formula, space group, system, method, remark, result
"Si0.5Ge0.5(100) with OH on the Si atom and H on the Ge atom of every dimer, alternating sides along the row", -, "gain peak (mostly the antisymmetric deformation of CH3 bonded to N; the higher in wavenumber of 2 such) in the infrared difference spectrum (after less before, reacting groups only, field normal to the surface, 20 cm-1 line width) of the step O-H* + Hf(NMe2)4 → O-Hf(NMe2)3* + HNMe2, 1.2 nm² cell", r²SCAN+rVV10, one random arrangement of the alloy; the product may have lower forms, harmonic vibrational frequency 1485 cm^-1
gallium nitride (GaN), -, "S atom occupying a N lattice site next to a Li atom occupying a Ga lattice site, in its lowest form at each charge", hybrid DFT (HSE06), not checked against measurements, "relaxation volume ΔV_rel of the +1 charge state, Fermi energy at the valence band edge 12.7 Å³; defect relaxation volume in charge state +1 at EF = E_CBM 18.8 Å³; strain derivative of the defect formation energy, dE_f/dε, for biaxial tension in the (001) plane, q = +1, EF at the VBM -320 meV/%; strain derivative of the defect formation energy for uniaxial stress along [100] (tensile strain positive), charge state +1, EF at the VBM, minimum over defect orientations -113 meV/%; maximum strain derivative of the defect formation energy over orientations, uniaxial tension along [100], charge state +1, Fermi level at the VBM -101 meV/%"
a-In–Ga–Zn–O with cation ratio In:Ga:Zn = 2:1:3, -, "O atom (bonded to 1 Ga and 2 Zn; 3.11 Å from the defect) at an O vacancy holding one H (charge -1; as H on metal; the missing O was bonded to 2 In, 1 Ga and 1 Zn; nearest metals In at 1.8 Å, In at 2.2 Å, Ga at 2.4 Å, Zn at 2.8 Å and Zn at 3.4 Å)", DFT (r2SCAN), "not checked against measurements; a learned potential made the glass; it may ionize in a larger cell; metals trap two of the electrons, and in HSE06 such forms are almost never as stable as charge +1; includes a lasting rearrangement of the glass; without the cell's charged background, about 0.2 eV higher per unit of positive charge; with the core hole its sign may differ", "O 1s binding energy shift without final-state effects, relative to the O average in the defect-free film 0.11 eV; initial-state ΔBE(O 1s) vs. the same atom without the defect -0.06 eV"
Cl-modified Si(100) (10.2 Cl nm⁻² added to the bare p(2×2) buckled-dimer reconstruction), -, "one impact of a neutral 15 eV Ar atom, incident along the normal, aimed at a point 0.1 Å from the middle of the widest gap between the top atoms, on a line that passes 0.29 Å from Cl 1.1 Å below the top and 0.60 Å from Si 3.0 Å below the top, slab at 0 K, at the moment of the greatest force on the projectile", RPBE on r²SCAN geometries, "not checked against measurements; one trajectory, not a mean", E_pot relative to the resting slab plus the isolated projectile 8.32 eV
the reaction Si2H6* → 2 SiH3* on Mo(110) precovered with 2.3 (Cp) per nm², -, 1.75 nm² cell, harmonic transition-state theory on r²SCAN+rVV10//rev-vdW-DF2, "the same calculation in rev-vdW-DF2 missed its lab check on clean surfaces' barriers; the path may rise further; only an estimate, as no saddle converged", "log10(k_rev/s⁻¹) at 300 °C, per site at unit coverages -26.8"
gas-phase ion-pair formation e⁻ + MgPh2 → MgPh⁺ + Ph⁻ + e⁻, -, -, B2GP-PLYP-D3(BJ)//ωB97X-D3(BJ), not checked against measurements, thermodynamic threshold (T = 0 K) 8.60 eV
aqueous [GaI2(H2O)4]⁺, -, "octahedral, singlet", ωB97M-V/SMD//B3LYP-D4 with no outer waters, -, partial charge on Ga from IAO population analysis 0.81 e; mean IAO partial charge on the I ligands -0.34 e; ⟨q_IAO⟩ of the H₂O ligands 0.22 e; IAO partial charge of the most positively charged hydrogen atom 0.447 e
a-In–Ga–Zn–O with cation ratio In:Ga:Zn = 1:4:1, -, "O atom (bonded to 1 In, 1 Ga and 1 Zn; 3.07 Å from the defect) at an O vacancy holding one H (charge +1; as H on metal; the missing O was bonded to 1 In, 1 Ga and 1 Zn; nearest metals Ga at 1.9 Å, In at 2.1 Å, Zn at 2.2 Å, Ga at 3.5 Å and Zn at 3.6 Å)", DFT (r2SCAN), such values missed their lab check; a learned potential made the glass, nuclear quadrupole coupling constant C_Q of ¹⁷O 5.92 MHz; asymmetry ηQ of the quadrupole coupling tensor 0.68
α-cristobalite SiO2(101) with 2.4 OSiMe3 and 2.4 OH per nm², -, "C atom (in a molecule with no bond to the surface; bonded to 2 H, N and C; one of 8 alike) of intact adsorbed Hf(NEt2)4, coverage 0.61 per nm²", HSE06 ΔSCF on r²SCAN+rVV10 geometries, not checked against measurements; one of several forms of this termination, "core-level C 1s binding-energy shift (relative to C bonded to 2 H, N and C in gaseous Hf(NEt2)4, a mean over 8 such atoms) -0.67 eV"
melt-quenched amorphous InGaZnO4 (quench rate 270 K/ps), -, "O atom (bonded to 1 In, 1 Ga and 1 Zn; 3.74 Å from the defect) at interstitial H (charge +1; as a hydroxyl; nearest metals Zn at 2.6 Å, In at 2.6 Å, In at 2.7 Å, Zn at 2.9 Å and Ga at 3.2 Å)", LAK on r²SCAN geometries, such values missed their lab check; a learned potential made the glass; includes a lasting rearrangement of the glass, nuclear quadrupole coupling constant C_Q of ¹⁷O 4.24 MHz
Ga-Zn-O in the amorphous phase (Ga:Zn at. ratio 2:1), -, "O atom (of a hydroxyl; neighbours Ga at 1.85 Å (which has 4 O), Ga at 1.87 Å (4 O); H at 1.053 Å; 1.05 Å from the defect) at interstitial H (charge +1; as a hydroxyl; nearest metals Ga at 2.2 Å, Ga at 2.4 Å, Ga at 2.6 Å, Ga at 3.1 Å and Zn at 3.3 Å), 1 eV broadening, energy scale calibrated to ZnO's measured peak", LAK with a full core hole on r²SCAN geometries, not checked against measurements; a learned potential made the glass, O K-edge XAS peak cross-section (1st of 2 peaks) 0.91 Mb; maximum cross-section σ_max of O K-edge absorption peak 2 of 2 1.56 Mb
product complex of the gas-phase abstraction Ni(tmeda)Cl2 + F → Ni(CH3N(CH3)CH2CHN(CH3)CH3)Cl2 + HF, -, doublet; tmeda: tetramethylethylenediamine, r²SCAN-D4//ωB97X-D3(BJ), not checked against measurements; spin-contaminated, relative enthalpy ΔH at 298 K (isolated reactants taken as zero) -279.1 kJ mol⁻¹
Zn–S bond cleavage in Zn(OH)(H2O)2-SH (a cluster model of ZnS) by HCl in aqueous solution, -, "3 further explicit waters, etchant at 1 mol/L, its parts already together, a path on which the metal first binds the new group", PBE0-D3(BJ)/SMD//B3LYP-D4, "this method missed its lab check; the change with temperature is unreliable; the metal has fewer neighbors than in many solids, so may react far more easily than its film; the metal may hold too few waters; ωB97M-V's barriers on metals are below measured ones", "log10 k (Eyring, per bond, k in s⁻¹, 80 °C, 1 M preassociated etchant) 3.2"
reaction Mo((CH3)3CN)2(N(CH3)2)2* → Mo(CH3C(CH2)(CH3)N)((CH3)3CN)(N(CH3)2)2* + H* on Si-terminated tetragonal MoSi2(112) precovered with 4.8 Cl per nm², -, 1.65 nm² cell, RPBE//rev-vdW-DF2, "the surface itself rearranges; the layer rearranges into a higher form than its reference, and a lower one may exist; it binds differently on the clean surface", "transition-state energy relative to that on the clean surface, both referenced to the gas phase 3.41 eV"
MoCl4/Si-terminated Mo3Si(110) with an H precoverage of 14.8 nm⁻², -, 1.35 nm² cell, rev-vdW-DF2, this method missed its lab check on clean surfaces; an adsorbed state may be short-lived; it may split as it lands, ΔE_ads relative to the clean surface (positive = weaker adsorption) 0.32 eV
the aqueous cleavage of the Si-F bond of Si(SiH3)3-F (a cluster model of silicon after a halogen's etch) by acid hydrolysis with H3O⁺, -, "6 further explicit waters, etchant at 1 mol/L, direct path with no adduct", LC-ωPBE-D3(BJ)/SMD//B3LYP-D4, "this method missed its lab check; the change with temperature is unreliable; probably too high, as the hydronium must stay beside the bond", log10 of the per-bond transition state theory rate in s⁻¹ at 80 °C in 1 M etchant 3.4; log10 of the per-bond transition state theory rate in s⁻¹ at 160 °C in 1 M etchant 3.6
Al3Ir, P63/mmc, "free-standing (11-20) slab, 0.21 nm thick,, 1 atomic layer, 300 K, current along [0001]", RPBE on rescaled r²SCAN geometries, not checked against measurements; partly reconstructed from the ideal cut, G_ball/W (ΔEF = -0.2 eV) 2.10 G₀/nm; G_ball/W (ΔEF = -0.1 eV) 2.88 G₀/nm; G_ball/W (ΔEF = +0.1 eV) 1.91 G₀/nm; G_ball/W (ΔEF = +0.2 eV) 1.98 G₀/nm
a-In–Ga–Zn–O with cation ratio In:Ga:Zn = 3:2:1, -, "O atom (bonded to 3 In and 1 Zn; 3.59 Å from the defect) at an O vacancy (charge +2; the missing O was bonded to 1 Ga and 3 Zn; nearest metals Zn at 2.4 Å, Zn at 2.5 Å, Zn at 2.6 Å, Ga at 2.7 Å and In at 3.1 Å)", HSE06 on r²SCAN geometries, such values missed their lab check; a learned potential made the glass, nuclear quadrupole coupling constant C_Q of ¹⁷O 2.46 MHz
the aqueous cleavage of the Si-P bond of Si(OH)3-PH2 (a cluster model of phosphorus-doped silicon) by OH⁻, -, "3 further explicit waters, etchant at 1 mol/L, associative path", ωB97M-V/SMD//B3LYP-D4, "this method missed its lab check; in ωB97M-V/SMD it lies below a neighboring minimum, so is no barrier from that side", free energy of the second transition state (Si–P bond breaking) relative to the isolated reactants at 25 °C 5.2 kJ mol⁻¹
gaseous InMe(AsH3), -, name: (arsine)(methyl)indium, binary-encounter-Bethe (BEB) theory on G0W0 levels//ωB97X-D3(BJ), this method missed its lab check, peak electron-impact TICS 14.1 Å²
organosilicate glass (SiCOH) with CH3/Si = 1 (Si22C22O33H66 model), -, "reaction Si-CH3 + CH3OH → Si-OCH3 + CH4 of one molecule with one Si-CH3 bond, at one 1.86 Å bond picked as typical, with the attacked Si bonded to 2 O and 2 C, and the leaving C to 3 H and 1 Si at angles of 110°, 111° and 112° to the bond", r²SCAN on r²SCAN+rVV10 geometries, "barely checked against measurements; the glass is a bond-switching model; probably about 0.2 eV too low, to judge by coupled cluster on molecules", transition state energy ETS (referenced to the free gas and pristine glass) 2.24 eV; energy barrier relative to the most stable pre-reaction complex at the bond 2.21 eV
amorphous In-Ga-Zn oxide (In:Ga:Zn = 3:1:1), -, "O atom (neighbours Zn at 2.07 Å (which has 4 O), In at 2.10 Å (5 O), In at 2.27 Å (4 O), In at 2.29 Å (6 O); 1.7 Å from the defect) at an O vacancy (charge +2; the missing O was bonded to 2 In and 2 Zn; nearest metals In at 2.0 Å, In at 2.2 Å, Zn at 2.6 Å, Zn at 2.9 Å and Zn at 3.1 Å), 1 eV broadening, energy scale calibrated to ZnO's measured peak", LAK with a full core hole on r²SCAN geometries, not checked against measurements; a learned potential made the glass; includes a lasting rearrangement of the glass, O K-edge XAS peak cross-section (1st of 4 peaks) 0.94 Mb; maximum cross-section σ_max of O K-edge absorption peak 2 of 4 0.68 Mb; O K-edge absorption cross section at the 3rd of 4 peaks 0.54 Mb; oxygen K-edge X-ray absorption cross section at peak 4 of 4 0.46 Mb
isolated Ru adatom on Pt(111) under 1.5% biaxial tensile strain, -, -, DFT (PBEsol), the same calculation in r2SCAN+rVV10 missed its lab check on metal adatoms, "Ead, free-atom reference (negative for exothermic adsorption) -5.542 eV"
corundum (alumina), -, "Hf atom occupying an Al lattice site next to a Ca atom occupying an Al lattice site, charge -1, spin 1/2, about C3 symmetry, nucleus: O with 2 Al at 1.81 to 1.82 Å, 1 Hf at 2.13 Å and 1 Ca at 2.29 Å, 2.13 Å from the atom with the most spin, mean of 3 alike", r²SCAN on HSE06 geometries, in a test radical the isotropic part was over 25% off the all-electron value, ¹⁷O isotropic hyperfine coupling constant -8.47 MHz; anisotropic ¹⁷O hyperfine coupling constant b (A∥ = a + 2b) -3.05 MHz
gaseous IrH(GeH3)(MeCp), -, -, ωB97X-D3(BJ), -, dipole moment 4.75 D
PtAl, P213, "free-standing (100) slab, 3.9 nm thick,, 32 atomic layers, both faces Al/Pt-terminated and cut 0.92 Å above the next Al/Pt layer", DFT (r2SCAN), -, separation of atomic planes 1 and 2 from the top after relaxation 0.731 Å; separation of atomic planes 2 and 3 from the top after relaxation 1.617 Å; separation of atomic planes 3 and 4 from the top after relaxation 0.859 Å
rocksalt MgO with 1 Li_Mg and 1 F_O per 16 f.u., -, "lowest arrangement found, stress-free, space group I4mm, pseudocubic axes a ≤ b ≤ c", r²SCAN+rVV10, not checked against measurements; includes local shifts around the defects, polar displacement parallel to a averaged over magnesium sites 0.006 Å; average polar displacement of Mg along b 0.000 Å; average c-axis polar displacement of magnesium atoms 0.000 Å; polarization estimated from nominal ionic charges 0.6 μC cm⁻²
Ga-Zn-O in the amorphous phase (Ga:Zn at. ratio 1:1), -, "Ga atom (bonded to 4 O at 1.80 to 1.84 Å), defect-free, quenched sample 8", LAK on r²SCAN geometries, such values missed their lab check; a learned potential made the glass, ⁷¹Ga quadrupole coupling constant (C_Q) -7.7 MHz
disilicon dinitride oxide (Si2N2O), -, "N recoil, sinoite structure, axes c < b < a, bonded to 3 Si, 200-atom cell at 0 K, kicked along [0.24 -0.08 -1], 35° from pointing at a bonded neighbour, on a line that passes 1.0 Å from the Si atom 1.4 Å ahead", r²SCAN molecular dynamics, -, maximum displacement of the primary knock-on atom after a recoil of 11.9 eV 1.33 Å; maximum displacement of the primary knock-on atom after a recoil of 14.3 eV 1.54 Å; maximum displacement of the primary knock-on atom after a recoil of 17.2 eV 1.84 Å; maximum displacement of the primary knock-on atom after a recoil of 18.8 eV 2.58 Å; maximum displacement of the primary knock-on atom after a recoil of 20.6 eV 3.01 Å; maximum displacement of the primary knock-on atom after a recoil of 22.6 eV 3.23 Å
aqueous-phase [V(C5H7O2)(H2O)4]2+, -, "octahedral, triplet, ligand bound by 2 carbonyl O; ligand, in any protonation state: acetylacetonate", B3LYP-D4/C-PCM with 12 explicit outer waters, -, average bond distance between V and the ligand's carbonyl O 1.961 Å; average V–Ow bond distance 2.050 Å; total number of HBs donated to the outer solvating waters 8; number of H-bonds accepted by the solute from the outer waters 2
an extra Ru atom in amorphous MgAl2O4, -, "charge +1, mean over cells", DFT (r2SCAN), a learned potential made the glass, "Ru Bader charge, initial configuration of migration 0.59 e; total spin moment at the initial state (IS) of the hop 3 Bohr magnetons; d_min(Ru–X), X = any atom, migration initial state 2.21 Å; glass strain energy at the initial minimum of the migration path 0.64 eV"
β-Si3N4(10-10) with 6.8 HBr/nm² adsorbed on the bare surface, -, 1.32 nm² cell, r²SCAN+rVV10, "a rebuilt layer, which a real surface needn't reach; from a provisional projection", "back-bond strength as mean ICOHP before modification, Si–N bonds that stay intact at surface Si bonding to 1 added Br -9.36 eV; final-state average ICOHP of the unbroken back bonds to N of surface Si atoms having 1 added Br neighbors -8.18 eV"